Computed values

Rb4CrS4 (P-43m) / optB88-vdW / hole conductivity effective mass (directional harmonic mean) 2.718 m₀ / largest local spin magnetic moment μ_spin 1.876 μ_B
Al5NP3As (Imm2) / DFT-r2SCAN / enthalpy of formation -0.72 eV per atom